Tl₂MgNiAl₁₀F₃₆ in P1̄ by r²SCAN -> theoretical density 3.94 g/cc
Ni₆Pd in R3̄ by r²SCAN -> K0 210 GPa
LaPt₃B in P4mm by r²SCAN -> rigidity modulus 63 GPa, Young's modulus of elasticity 170 GPa
NaSr₆Mg₂₃ in Fm3̄m by r²SCAN -> K0 29 GPa
ZrN in P63/mmc by r²SCAN -> ΔHf -1.8 eV atom⁻¹ [expt.: ZrN (Fm-3m): formation enthalpy = -87 kcal/mol (298 K)]
zincblende LaN by HSE -> net spin moment 0.0 μ_B/atom
NbS₂ in R3̄m by rev-vdW-DF2 -> ΔHf -1.1 eV atom⁻¹ [expt.: NbS2 (phase not stated): formation enthalpy = -356 kJ/mol (298.15 K)]
Hf₃GeO₈ in P4̄3m by r²SCAN -> theoretical density 9.57 g/cc, energy above the lowest-energy combination of other phases 13 meV/atom, E_coh 7.11 eV atom⁻¹
Bi₃NbO₇(0 1 1) surface in C222₁ by r²SCAN -> specific surface energy 0.6 J/m^2
Sc2RhIr in P4/mmm by GGA-PBEsol -> net spin moment 0.0 μ_B/atom
Zn₃InAlO₆ in R3m by r2SCAN, quasi-harmonic to first order -> average linear CTE at 300 K (r2SCAN) 5.2 10⁻⁶/K, mean linear CTE (300–1000 K, r2SCAN) 6.7 10⁻⁶/K, r2SCAN Grüneisen parameter γ at 300 K 0.93, isochoric temperature derivative of pressure at 300 K from r2SCAN 2.58 MPa/K
α-GeTe by r2SCANh -> calculated minimum direct band gap 1.20 eV, theoretical density 5.92 g/cc [expt.: density = 6.2 g/cm³]
LiBeP in R3m, (11-20) surface by r²SCAN -> specific surface energy 0.7 J/m^2
Pr₂AlGe₄ in Pnma by GGA-PBEsol -> mean atomic volume 21 Å³ per atom
Rb₂HfO₃ in P2₁ by r2SCAN0 -> mean atomic volume 22 Å³ per atom
Li₃Mg₂ZnAs₃ in P3m1 by r²SCAN -> ΔHf -0.8 eV atom⁻¹
AlIr₂O₆ in P4₂/mnm, spin-orbit: if heavy by the Boltzmann equation for a metal (r2SCAN, scaled by Ziman's formula, with PBEsol's spin-orbit correction) -> r2SCAN Ziman electron-phonon resistivity at 77 K, SOC-corrected where applicable 2.12 μΩ cm
Te₄O₉ in R3̄ by the Bethe-Salpeter equation (on r2SCAN's bands) -> lowest singlet exciton binding energy from the Bethe–Salpeter equation 0.529 eV, ΔEST 187.2 meV, f_osc (first bright exciton, optimal polarization) 3.7 per nm³, total oscillator strength of the lowest bright exciton 2.43 per nm³, offset above S1 of the lowest singlet exciton that is not optically dark 0.000 meV, energy offset ΔE of the lowest optically bright exciton from the lowest singlet state 110 meV
delafossite CuGaO₂ in R3̄m, temperature: 300, mass of: Ga, mass: 114.8 by Boltzmann equation in r2SCAN, with Ga's mass set to 114.8 -> average lattice thermal conductivity at 300 K (BTE, r2SCAN) with the atomic mass of one element changed 27.31 W/mK, maximum directional κL at 300 K from the r2SCAN phonon Boltzmann transport equation with one element's mass modified 38.72 W/mK, minimum over directions of the lattice thermal conductivity κl at 300 K from r2SCAN Boltzmann transport with mass substitution on one element 21.61 W/mK, ratio of maximum to minimum directional lattice thermal conductivity at 300 K from the Boltzmann transport equation with r2SCAN and an altered atomic mass for one element 1.79, isotopically pure average lattice thermal conductivity at 300 K (r2SCAN, BTE, one element's mass changed) 27.89 W/mK, mean relative phonon linewidth at 300 K (BTE, r2SCAN, one element's mass changed) 1.56 %
CaPr2Ni2 in R-3m by r²SCAN (remark: 4f moments left out; the magnetic order is undecided) -> highest magnetic moment on any atom 0.15 μ_B, spontaneous magnetization 0.00 T, abs(P(EF)) 0.00 %, energy gain of the FM state over the most stable alternative spin configuration -1 meV per magnetic atom
SrTeO₃ in P2₁/c by HSE -> net spin moment 0.0 μ_B/atom
Nb₅GeSb₂(1 1 1) surface in I4/mcm by r2SCAN+rVV10 -> WF 4.2 eV
BeGeB₂N₄ in I4̄2m by r²SCAN -> r2SCAN electronic dielectric constant 4.79
SmMn2O5 in Pbam by PBEsol+U, of the electrons alone, at long wavelengths -> birefringence 0.331, optical index n 2.508